| Formula | Space group | Functional | Result |
|---|---|---|---|
| Ag<sub>5</sub>Ga<sub>4</sub> | I4/mmm | r2SCAN meta-GGA | partial DOS of Ag 4d states at E<sub>F</sub> per eV and Ag atom 0.049; partial DOS of Ga 4s states at E<sub>F</sub> per eV and Ga atom 0.14; partial DOS of Ga 4p states at E<sub>F</sub> per eV and Ga atom 0.33 |
| Nb<sub>7</sub>Rh | R-3m | r2SCAN meta-GGA | partial DOS of Nb 4d states at E<sub>F</sub> per eV and Nb atom 0.66; partial DOS of Rh 4d states at E<sub>F</sub> per eV and Rh atom 0.35 |